Calculations on In4P2NSb (No. 160) with GGA-PBEsol yield an E_f of 0.06 eV/atom.
With GGA-PBEsol, we obtain for β-magnesium arsenide (remark: doubtful: the k-points may have missed a band edge, or a crossing of bands) an electron band mass of 0.32 m_e.
With WC, we obtain for HfSnO4 (Cmmm) (+2.4% uniaxial strain along [001]) a calculated band gap of 2.20 eV.
Calculations on SnMgSTe (No. 160) (-1.5% biaxial strain in the (0001) plane) with r2SCAN+rVV10 yield a lattice parameter along the a axis of 4.038 Å, a unit-cell parameter c of 21.38 Å, a ρ of 4.994 g/cc, an average nearest-neighbor distance ⟨dNN⟩ of 2.774 Å, a shortest Te–neighbor distance in the first coordination shell of 3.005 Å and a longest Te bond length in the first coordination shell of 3.143 Å.
With PET-MAD-S 1.6+D3(BJ) (machine-learned potential), we obtain for Ga5Al2P2As5 (No. 160) (+1.5% uniaxial strain along [1-100]) a total energy per atom referenced to zero strain of 1.598 meV/atom and a uniaxial stress σ (positive in tension) of 1.613 GPa.
With GGA-PBE, we obtain for the hafnium zirconium carbide Hf2ZrC3 (No. 10) an electronic density of states near the Fermi level (within about 0.4 eV) of 0.145 states/eV per atom.
Calculations on Bi2Te (P4/nmm) (at 1 GPa) with GFN1-xTB (tight binding) yield a volume of 26.5 Å3/atom.
With GGA-PBEsol, we obtain for the cobalt hafnium silicide Co2HfSi2 (No. 139) (+1.6% uniaxial strain along [001]) a lattice parameter along the a axis of 3.673 Å, a unit-cell parameter c of 9.674 Å, a ρ of 8.973 g/cc, an average nearest-neighbor distance ⟨dNN⟩ of 2.346 Å, a shortest Si–neighbor distance in the first coordination shell of 2.221 Å and a longest Si bond length in the first coordination shell of 2.339 Å.